Task: estimate the DFT (PBEsol) result for Cd2Hg2ZnTe5 (I-4m2).
Answer: formation energy per atom -0.28 eV atom⁻¹

Q: What does DFT (PBEsol) give for Ag6NbSbSe6Te2 (R3m)?
A: The formation energy per atom is -0.11 eV atom⁻¹.